Simulation summary

Mg3BN3 in P4/mmm, neutral vacancy on the Mg sublattice (5-fold site), 56-atom cell, from the pure elements; HSE06 hybrid DFT (remark: doubtful: it includes the strain energy of another functional's geometry); formation energy 3.98 eV
InGaAl3As5 in Cm, neutral interstitial Cu atom, 30-atom cell, from the pure elements; DFT (PBEsol); formation energy 1.79 eV
W2CrTeO12 in P1, neutral O self-interstitial, 32-atom cell, from the pure elements; r2SCAN+rVV10 (remark: doubtful: it includes the strain energy of another functional's geometry); formation energy 1.61 eV
Au3Sb2 in P2_1/c, neutral vacancy on the Sb sublattice, 30-atom cell, Sb-rich; DFT (PBEsol); formation energy 1.24 eV
Ti2FeCoSb2 in P-4m2, neutral Fe vacancy, 24-atom cell, from the pure elements; DFT (PBEsol); formation energy 0.45 eV
LiRuF6 in P312, neutral Li interstitial, 24-atom cell, from the pure elements; SevenNet-l3i5 (machine-learned potential); formation energy -4.73 eV
MgTiNi4 in F-43m, neutral Mg vacancy, 24-atom cell, from the pure elements; HSE06 hybrid DFT (remark: doubtful: it includes the strain energy of another functional's geometry); formation energy 2.08 eV
Ti4GeSb7 in Pm, neutral vacancy on the Sb sublattice (site 3 of 7), 24-atom cell, from the pure elements; MS-PBEl (remark: doubtful: it includes the strain energy of another functional's geometry); formation energy 2.21 eV
Zn7S2Te5 in R3m, neutral Te-on-Zn antisite (site 7 of 7), 42-atom cell, from the pure elements; HSE06 hybrid DFT; formation energy 2.39 eV
La2Sb in P4/nmm, neutral vacancy on the La sublattice (5-fold site), 24-atom cell, La-rich; TPSS (remark: doubtful: it includes the strain energy of another functional's geometry); formation energy 2.58 eV
Ti5Al2C2N in R-3m, neutral interstitial O atom, 40-atom cell, from the pure elements; HSE06 hybrid DFT (remark: doubtful: it includes the strain energy of another functional's geometry); formation energy -3.62 eV
Zr2Ti2VC5 in R-3m, neutral vacancy on the vanadium sublattice, 40-atom cell, from the pure elements; DFT-LDA (remark: doubtful: it includes the strain energy of another functional's geometry); formation energy 7.21 eV